DFT results

| Crystal | System | Method | Remark | Result |
|---|---|---|---|---|
| amorphous SiO2 with 4.1 OH/nm² | reaction OH* + OctSH → C8H17S* + H2O (OctSH = 1-octanethiol), cell footprint 2.90 nm² | ωB97M-V//r2SCAN+rVV10 | r2SCAN+rVV10 missed its lab check on barriers; one patch of a glass that a learned potential made; the slab has a lower form | activation barrier (from the adsorbed state) 1.92 eV; transition-state energy (relative to the separated reactants) 0.88 eV |
| H-covered Si(001)-2×1 with unrebonded SB steps | reaction BH3(g) + H* → BH2* + H2(g) (exchange with a surface group; the two bonds swap partners) at a surface Si atom at a step's edge, cell cross-section 4.73 nm² parallel to the surface | HSE06-D3(BJ)//r2SCAN+rVV10 | not checked against measurements; a higher saddle may lie on the way; the saddle covers only a later part of the step | activation barrier (from the adsorbed state) 0.92 eV; transition-state energy (relative to the separated reactants) 0.01 eV; reverse barrier (from the adsorbed products) 0.12 eV |
| otherwise H-covered Si(110) | reaction CH3* + H* → CH4(g) (recombinative desorption) at two bonded surface atoms (Ge-CH3 and Ge-H), 1.25 nm² cell | RPBE//r2SCAN+rVV10 | r2SCAN+rVV10 missed its lab check on barriers | activation barrier (from the start of the path) 2.44 eV; reverse barrier (from the adsorbed products) 1.93 eV |